[PET-MAD-S 1.6 (machine-learned potential)] GeSi3Ta2TiZr [No. 6], periodic 1/1 multilayer: volume = 16.5 Å^3/atom
[PET-MAD-S 1.6 (machine-learned potential)] GeSi3Ta2Ti2 [No. 25], periodic 2/2 multilayer: volume = 15.3 Å^3/atom
[GGA-PBE] CHf4N [No. 65], periodic 1/1 multilayer: formation energy = -0.97 eV/atom
[r²SCAN] AlLa2O6Sc [No. 123], periodic 1/1 multilayer: volume = 12.1 Å^3/atom
[GGA-PBEsol] ZrPdSi2 [Pmn21]: mean density of states in a window of roughly ±0.4 eV centred on EF = 0.320 states/eV per atom
[GGA-PBE] AlFe2 [No. 227]: magnetization M = 1.07 Bohr magnetons per atom
[GGA-PBEsol] FLaTe [No. 186] (remark: doubtful): average electron effective mass = 1.34 m₀
[GGA-PBE] C2TaTiVW [No. 6], periodic 1/1 multilayer: volume = 12.6 Å^3/atom
[vdW-DF2] MoS2Te2W [No. 156]: computed band gap Eg = 0.46 eV
[PBEsol+D4] ordered In0.5Ga0.5Te, 2D slab, double layer, interlayer rotation 180°, Te–Te eclipsed across the interface: bilayer E_bind per unit area = 0.210 J m⁻²
[PBE+D3(BJ)] S2Sn, 2D slab, double layer, interlayer rotation 180°, S–S eclipsed across the interface: ionization potential (IP) = 6.74 eV
[GGA-PBE] ordered NiGe0.5Si0.5 [No. 25]: lattice parameter a = 3.205 Å, b lattice parameter = 3.266 Å, c = 4.802 Å, ρ = 7.206 g/cc, average nearest-neighbor distance ⟨dNN⟩ = 2.368 Å, mean bond length at the Ge site for 10-fold coordination = 2.573 Å
[DFT-LDA] Ge2Ni2PdRuSi2 [No. 6], periodic 1/1 multilayer: mean density of states in a window of roughly ±0.4 eV centred on EF = 0.303 states/eV per atom
[rev-vdW-DF2] GeSe, 2D slab, double layer, interlayer rotation 180°, Ge–Ge eclipsed across the interface (remark: doubtful): ionization potential (IP) = 5.81 eV
[mBJ] ordered Zr0.5Hf0.5O2 [No. 65]: average electron effective mass = 0.95 m₀
[PW91] paraelectric LiNbO3 (remark: doubtful): average electron effective mass = 0.57 m₀
[GGA-PBE] ordered SrSe0.5S0.5 [No. 129], periodic 2/2 multilayer: volume = 29.6 Å^3/atom
[GGA-PBEsol] P-AlCTi3: lattice parameter a = 4.143 Å, ρ = 4.265 g/cc, average nearest-neighbor distance ⟨dNN⟩ = 2.243 Å, mean bond length at the Al site for 12-fold coordination = 2.929 Å; vs expt.: a = 4.16 Å (perovskite)
[GGA-PBEsol] Cd2S2SeTeZn2 [No. 113], periodic 2/2 multilayer: computed band gap Eg = 0.79 eV
[GGA-PBEsol] ordered Mg0.5Zn0.5Se [No. 26], periodic 1/1 multilayer: formation energy = -0.93 eV/atom
[rev-vdW-DF2] Br2Fe, 2D slab: vacuum work function = 5.41 eV
[PET-OMat-S (machine-learned potential)] CoMnNi2Pd2Pt2 [No. 47], periodic 1/1 multilayer: volume = 13.6 Å^3/atom
[r²SCAN] B6Fe4NiPt [No. 38], periodic 1/1 multilayer (remark: doubtful: it includes the strain energy of another functional's geometry): formation energy = -0.13 eV/atom
[PBE+D3(BJ)] Te2Zr, 2D slab, bilayer, 0° twist, Te over deeper-lying Te: mean density of states in a window of roughly ±0.2 eV centred on EF = 0.319 states/eV per atom, bilayer E_bind per unit area = 0.538 J m⁻²